Simulation summary

PbTiO3 [Imma] was studied in r²SCAN, where its O 2p electron count per atom (filled states) equals 4.9 and its mean energy of the filled oxygen 2p states measured from the valence band edge equals -2.73 eV. HfTi2Ni3PdAs4 [Pm] was studied in r²SCAN, where its Hf 5d electron count per atom (filled states) equals 3.2, its occupied Hf 5d band center relative to the Fermi level equals -3.41 eV, its Ti 3d electron count per atom (filled states) equals 2.9, its occupied Ti 3d band center relative to the Fermi level equals -2.31 eV, its Ni 3d electron count per atom (filled states) equals 8.9 and its occupied Ni 3d band center relative to the Fermi level equals -2.36 eV. Within r²SCAN, LaZrCu10 [Pmmm] is found to have a La 5d electron count per atom (filled states) of 2.5, an occupied La 5d band center relative to the Fermi level of -2.83 eV, a La 4f electron count per atom (filled states) of 0.2, an occupied La 4f band center relative to the Fermi level of -2.45 eV, a Zr 4d electron count per atom (filled states) of 3.1 and an occupied Zr 4d band center relative to the Fermi level of -2.36 eV. Within r²SCAN, YMgPt2Ga4 [Amm2] is found to have a Ga 4p electron count per atom (filled states) of 2.3 and an occupied Ga 4p band center relative to the Fermi level of -3.50 eV. Within r2SCAN+rVV10, BiGaTe3 [P21/m] is found to have a Te 5s electron count per atom (filled states) of 1.8, a mean energy of the filled tellurium 5s states measured from the valence band edge of -10.95 eV, a Te 5p electron count per atom (filled states) of 4.3 and a mean energy of the filled tellurium 5p states measured from the valence band edge of -2.42 eV. Within r²SCAN, V5Ru6Pt [Immm] is found to have a V 3d electron count per atom (filled states) of 3.8, an occupied V 3d band center relative to the Fermi level of -2.67 eV, a Ru 4d electron count per atom (filled states) of 7.3, an occupied Ru 4d band center relative to the Fermi level of -3.21 eV, a Pt 5d electron count per atom (filled states) of 8.8 and an occupied Pt 5d band center relative to the Fermi level of -4.31 eV. Within r²SCAN, TaCu2Zn [P4mm] is found to have a Ta 5d electron count per atom (filled states) of 4.4, an occupied Ta 5d band center relative to the Fermi level of -2.16 eV, a Cu 3d electron count per atom (filled states) of 9.7, an occupied Cu 3d band center relative to the Fermi level of -3.16 eV, a Zn 3d electron count per atom (filled states) of 9.9 and an occupied Zn 3d band center relative to the Fermi level of -7.45 eV. BaAgBi [P-6m2] was studied in r2SCAN+rVV10, where its Ba 5p electron count per atom (filled states) equals 6.0, its occupied Ba 5p band center relative to the Fermi level equals -14.25 eV, its Ag 4d electron count per atom (filled states) equals 9.9, its occupied Ag 4d band center relative to the Fermi level equals -5.14 eV, its Bi 6s electron count per atom (filled states) equals 1.8 and its occupied Bi 6s band center relative to the Fermi level equals -10.92 eV.